formula; space group; system; functional; remark; A_iso(²⁵Mg) [MHz]; ²⁵Mg axial hyperfine parameter b (A∥ = a + 2b) [MHz]
cubic magnesium monoxide; Fm3̄m; complex of a N-on-O substitution and a N-on-O substitution, charge +3, spin 1/2, about C2v symmetry, nucleus: Mg with 4 O at 1.89 to 2.11 Å and 2 N at 1.98 to 2.54 Å, 2.54 Å from the atom with the most spin, mean of 2 alike; PBEsol on HSE06 geometries; the isotropic part lacks core polarization; -14.6; -1.59